Computed values

Formula, Space group, Case, Method, Remark, E_vac − E_F [eV]
L21 TiRu2Ge(110) slab, -, t_film = 6.4 Å, hybrid DFT (HSE06), -, 4.31
strontium scandium arsenide SrScAs, P4/nmm, "(100) face, t_film = 10.6 Å", MS-B86bl, -, 3.07
NbRh5 intermetallic, Cmmm, "(100) face, t_film = 3.8 Å", DFT (LDA), -, 4.82
Pd7Cu4Ga, P-3m1, "(10-10) surface, 11.0 Å film", rev-vdW-DF2, -, 4.92
ScNiSn intermetallic, Pnma, "(100) face, t_film = 6.6 Å", hybrid DFT (HSE06), -, 4.07
IrBi2, C2/m, "(001) surface, 5.8 Å film", MGGAC, "doubtful: the cells may differ in a second way, such as a distortion that only some of them made, so their differences needn't come from the stated change", 4.32
MgScNi intermetallic, P4/mmm, "(110) face, t_film = 4.5 Å", hybrid DFT (HSE06), -, 3.52
platinum antimonide Pt3Sb2, Ibam, "(010) face, t_film = 11.0 Å", hybrid DFT (HSE06), -, 4.83